Computed values

| formula | symmetry | system | method | remark | overall reaction energy, normalised to the number of atoms removed [eV] |
|---|---|---|---|---|---|
| fluorinated bixbyite In2O3(111), with 3.4 F per nm² | - | reaction In* + 3 F* + NH3(g) → In vacancy + InF2(NH2)(g) + HF(g) at a top In atom (originally bonded to 3 O and 3 F), 1.78 nm² cell | rev-vdW-DF2//r2SCAN+rVV10 | r2SCAN+rVV10 missed its lab check on which materials etch | 5.82 |
| five-coordinate site of GaF3(01-12) | - | reaction Ga* + 3 F* + 2 C2H6(g) → Ga vacancy + GaF(C2H5)2(g) + 2 HF(g) at a top Ga atom (originally bonded to 5 F), cell area 2.01 nm² | rev-vdW-DF2//r2SCAN+rVV10 | r2SCAN+rVV10 missed its lab check on which materials etch | 5.32 |
| fluorine-terminated m-ZrO2(-111) with a F surface density of 18.0 nm⁻² | - | reaction Zr* + 4 F* + 3 iPrOH(g) → Zr vacancy + ZrF(OiPr)3(g) + 3 HF(g) at a top Zr atom (originally bonded to 6 F; already out on the surface, 6.4 Å from its lattice site), after surface restructuring, in a cell of 1.33 nm² | r2SCAN+rVV10 | this method missed its lab check on which materials etch; the surface has many rebuilt forms, and lower ones may exist; the surface is metastable, as it has a lower form | 3.79 |
| pristine hexagonal La2O3(0001) | - | reaction La* + 3 HCl(g) + PMe3(g) → La vacancy holding 3 H + LaCl3(PMe3)(g) at a top La atom (originally bonded to 6 O), cell area 1.20 nm² | HSE06-D3(BJ)//r2SCAN+rVV10 | not checked against measurements | -2.31 |
| bulk ScF3 | Pm-3m | etch reaction ScF3(s) + 2 H2O(g) → ScF(OH)2(g) + 2 HF(g) | rev-vdW-DF2//r2SCAN+rVV10 | only r2SCAN+rVV10 has a lab check's verdict | 4.46 |
| bulk CuO crystal | P21/c | etch reaction CuO(s) + 2 HCl(g) + TMEDA(g) → CuCl2(TMEDA)(g) + H2O(g) (TMEDA = tetramethylethylenediamine) | HSE06-D3(BJ)//r2SCAN+rVV10 | only r2SCAN+rVV10 has a lab check's verdict; r2SCAN+rVV10 distorts this crystal's cell | -1.39 |
| fivefold-coordinated site on the α-AlF3 (01-12) surface | - | reaction Al* + 3 F* + CH3COOH(g) → Al vacancy + AlF2(CH3COO)(g) + HF(g) at a top Al atom (originally bonded to 5 F), cell area 1.92 nm² | rev-vdW-DF2//r2SCAN+rVV10 | r2SCAN+rVV10 missed its lab check on which materials etch | 4.35 |
| β-ZrF4(100) with one added ZrF4 unit | - | reaction Zr* + 4 F* + 4 NH3(g) → Zr(NH2)4(g) + 4 HF(g) at the added Zr atom (originally bonded to 6 F), 1.54 nm² cell | r2SCAN+rVV10 | this method missed its lab check on which materials etch | 7.33 |
| CuCl(110) | - | reaction Cu* + Cl* + iPrOH(g) → Cu vacancy + Cu(OiPr)(g) + HCl(g) at a top Cu atom (originally bonded to 3 Cl), 1.60 nm² cell | RPBE//r2SCAN+rVV10 | r2SCAN+rVV10 missed its lab check on which materials etch; the whole slab distorted, so it may not be the real surface | 2.82 |
| (111) surface of β-PbF2 | - | reaction Pb* + 2 F* + SiH4(g) → Pb vacancy + PbHF(g) + SiH3F(g) at a top Pb atom (originally bonded to 7 F), cell area 1.35 nm² | r2SCAN+rVV10 | this method missed its lab check on which materials etch; may include a rearrangement of the surface; the vacancy's form may be peculiar to r2SCAN+rVV10 | 2.94 |
| Ni(111) with an adatom | - | reaction Ni* + 2 HCl(g) + PMe3(g) → NiCl2(PMe3)(g) + H2(g) at the added Ni atom (originally bonded to 3 Ni), 1.30 nm² cell | RPBE//r2SCAN+rVV10 | not checked against measurements; a structure isn't fully relaxed; another spin state is close in energy | -1.45 |
| clean Cu2O(111) | - | reaction Cu* + HCl(g) + TMEDA(g) → Cu vacancy holding 1 H + CuCl(TMEDA)(g) (TMEDA = tetramethylethylenediamine) at a top Cu atom (originally bonded to 1 O), cell area 1.24 nm² | rev-vdW-DF2//r2SCAN+rVV10 | not checked against measurements; its electronic state is in doubt | -0.72 |